Computed values

Crystal & System & Functional & Remark & Length of the newly formed Cl-Al bond in the product [Å] \\
\hline
fluorinated α-Al2O3(0001), with 15.3 F per nm² & ligand transfer F* + CH3COCl → Cl* + CH3COF, which hands Cl to a top Al atom (originally bonded to 3 O and 3 F), 1.37 nm² cell & r²SCAN+rVV10 & a surface atom is also pulled from its site; the product has a lower form & 2.05 \\